Simulation summary

According to HSE, the carbon–scandium complex (C_i–Sc_Si) in 4H-SiC [P6_3mc] (4H polytype, charge 0, spin 1/2, on the quasi-cubic site of Si, about Cs symmetry, nucleus: C with 4 Si at 1.87 to 1.89 Å, 3.01 Å from the atom with the most spin, mean of 2 alike) has a principal ¹³C hyperfine value (smallest in size) of 13.0 MHz, a principal ¹³C hyperfine value (middle in size) of 13.2 MHz, a principal ¹³C hyperfine value (largest in size) of 19.1 MHz and a core-polarization part of the isotropic ¹³C hyperfine coupling of -1.66 MHz. At the HSE level, a substitutional selenium dopant in C [Fd-3m] (charge -1, spin 1/2, about Cs symmetry, nucleus: C with 3 C at 1.51 to 1.52 Å and 1 Se at 1.87 Å, 1.87 Å from the atom with the most spin, the lower in isotropic coupling's size of 2 such) (remark: this charge is never the stable one; probably depends on the cell's size) shows a principal ¹³C hyperfine value (smallest in size) of 124 MHz, a principal ¹³C hyperfine value (middle in size) of 124 MHz, a principal ¹³C hyperfine value (largest in size) of 145 MHz and a core-polarization part of the isotropic ¹³C hyperfine coupling of -5.81 MHz.